Calculations on a Ga_B⁰ center in rhombohedral GaBSb2 (No. 160) (28-atom cell) with PBEsol yield a mean outward shift of the defect site's first shell of neighbours of 0.260 Å and a largest shift of a host atom of 0.280 Å.